MoOCl4 on Mo3Si(110) with Si termination and an I precoverage of 5.2 per nm², surface cell area 1.35 nm²
functional: RPBE//rev-vdW-DF2
remark: the same calculation in rev-vdW-DF2 missed its lab check on clean surfaces
adsorption energy E_ads (negative = bound): -0.47 eV

Al(C2H5)3 adsorbed on Al-terminated D023-ZrAl3(110)
functional: optB88-vdW//rev-vdW-DF2
remark: the same calculation in rev-vdW-DF2 missed its lab check; some starts fell apart, so it may be short-lived
adsorption energy E_ads (negative = bound): -1.34 eV
formation energy referenced to solid Al and gas-phase CH4 and H2: 2.86 eV

Al(C2H5)3 adsorbed on the Al/Rh-terminated (110) surface of RhAl precovered with Al at 15.8 nm⁻², surface cell area 1.01 nm²
functional: RPBE//rev-vdW-DF2
remark: the same calculation in rev-vdW-DF2 missed its lab check on clean surfaces; the surface itself rearranges
adsorption energy E_ads (negative = bound): -0.15 eV
coverage-induced change in adsorption energy from the clean surface (positive if weaker): 0.01 eV

Co/Si-terminated CoSi2(110) with adsorbed CoI2
functional: r²SCAN+rVV10//rev-vdW-DF2
remark: the same calculation in rev-vdW-DF2 missed its lab check
adsorption energy E_ads (negative = bound): -3.40 eV
formation energy referenced to solid Co and gas-phase HI and H2: -2.88 eV

HI adsorbed on Mo(110) precovered with 1.1 PhMe per nm², surface cell area 1.75 nm²
functional: r²SCAN+rVV10//rev-vdW-DF2
remark: the same calculation in rev-vdW-DF2 missed its lab check on clean surfaces
adsorption energy E_ads (negative = bound): -0.92 eV

CH3CH(CH3)OH on the (111) surface of platinum
functional: r²SCAN+rVV10//rev-vdW-DF2
remark: the same calculation in rev-vdW-DF2 missed its lab check
adsorption energy E_ads (negative = bound): -0.95 eV
E_form (ref. CH4(g), H2O(g), H2(g)): 1.42 eV

TiCl4 adsorbed on Al-terminated γ-TiAl(110) precovered with 6.6 C2H5 per nm², surface cell area 1.37 nm²
functional: r²SCAN+rVV10//rev-vdW-DF2
remark: the same calculation in rev-vdW-DF2 missed its lab check on clean surfaces; the surface itself rearranges; the energy of spin polarization is rev-vdW-DF2's; the program warned about an electronic state; an adsorbed state may be short-lived; may include a further rebuilding of the surface; the slab's lower magnetic state isn't used
adsorption energy E_ads (negative = bound): -0.57 eV

CoCp2 adsorbed on bare bixbyite In2O3(111), not dissociated, surface concentration 0.56E14 cm-2
functional: RPBE-D3//r²SCAN+rVV10
remark: not checked against measurements; a self-trapped state could be lower; the gap nearly closes, so it's sensitive to the cell and method
adsorption energy (negative if bound): -1.69 eV

GaMe3 adsorbed on 4H-SiC(000-1), with one H on each top C atom, not dissociated, surface concentration 1.02E14 cm-2
functional: RPBE-D3//r²SCAN+rVV10
remark: not checked against measurements
adsorption energy (negative if bound): -0.52 eV

CH3NCH2 adsorbed on Al-terminated NiAl(100)
functional: optB88-vdW//rev-vdW-DF2
remark: the same calculation in rev-vdW-DF2 missed its lab check
adsorption energy E_ads (negative = bound): -2.77 eV
E_form (ref. CH4(g), NH3(g), H2(g)): 0.28 eV

ZnEt2 adsorbed on bare tetragonal SrTiO3(001), TiO2-ended, coverage 0.83 per nm², intact
functional: HSE06-D3//r²SCAN+rVV10
remark: not checked against measurements; the real surface's reconstruction is left out; at best metastable, as a reacted form is lower in r2SCAN+rVV10
adsorption energy (negative if bound): -1.82 eV

CO2 adsorbed on hydroxylated monoclinic HfO2(001), with 7.6 bridging OH per nm², coverage 0.95 per nm², intact
functional: r²SCAN+rVV10
remark: not checked against measurements; a bond of the surface opens
adsorption energy (negative if bound): -0.73 eV